DFT results

CsCl-type RuSi [Pm-3m], Rh substituting for Si, 1 in 16 by DFT-r2SCAN -> a 2.921 angstrom, average distance from the dopant site to its 8 nearest neighbors 2.584 angstrom, relative variation of the volume per atom 0.770 %
CsLi2BaBr5 [P4/mmm], La substituting for Ba, 1 in 4 by DFT-PBEsol -> a 5.200 angstrom, lattice parameter c 9.973 angstrom, average distance from the dopant site to its 8 nearest neighbors 3.146 angstrom, relative variation of the volume per atom -1.933 %
Fe5Co3B8 [Pmm2], Mn substituting for Fe (site 2 of 5), 20% Mn by DFT-PBEsol -> a 2.836 angstrom, unit cell dimension b 2.981 angstrom, lattice parameter c 14.58 angstrom, average distance from the dopant site to its 7 nearest neighbors 2.142 angstrom, relative variation of the volume per atom 0.622 %
SrMg3Cu8 [P3m1], point defect Cd_Mg (next to 12 Cu and 4 Mg), 1 out of 9 by DFT-r2SCAN -> a 5.023 angstrom, lattice parameter c 8.414 angstrom, average distance from the dopant site to its 16 nearest neighbors 2.943 angstrom, relative variation of the volume per atom 0.086 %
KNaSmTaO5 [P4/nmm], point defect Ag_Na, 1 out of 4 by DFT-PBEsol -> a 5.668 angstrom, lattice parameter c 8.263 angstrom, average distance from the dopant site to its 5 nearest neighbors 2.302 angstrom, relative variation of the volume per atom 0.682 %
Pb2SnSeTe2 [P3m1] by DFT-HSE06 -> a 4.487 angstrom, lattice parameter c 11.01 angstrom, density 7.505 g/cc, mean nearest-neighbour distance 3.131 angstrom, shortest nearest-neighbor distance 3.076 angstrom
ScPt2Zn [P63/mmc] by DFT-r2SCAN -> a 4.270 angstrom, lattice parameter c 8.594 angstrom
Cu2CdGeTe4 [I-42m], point defect Cr_Cu, 1 out of 8 by DFT-r2SCAN -> a 6.212 angstrom, lattice parameter c 12.07 angstrom, average distance from the dopant site to its 4 nearest neighbors 2.705 angstrom, relative variation of the volume per atom 1.580 %
In2Ga4PSb5 [P3m1] by DFT-r2SCAN -> a 4.346 angstrom, lattice parameter c 21.61 angstrom
Ir8In [I4/mmm], point defect Co_Ir (next to 2 In and 10 Ir), 1 out of 24 by DFT-r2SCAN -> a 8.264 angstrom, lattice parameter c 3.884 angstrom, average distance from the dopant site to its 12 nearest neighbors 2.744 angstrom, relative variation of the volume per atom -0.523 %
CaMg2Cu2 [Cmc2_1] by DFT-r2SCAN -> a 4.204 angstrom, unit cell dimension b 18.07 angstrom, lattice parameter c 5.425 angstrom, density 3.479 g/cc, mean nearest-neighbour distance 2.668 angstrom, shortest nearest-neighbor distance 2.555 angstrom
CuRhF6 [P-31c] by DFT-r2SCAN -> a 4.794 angstrom, lattice parameter c 9.016 angstrom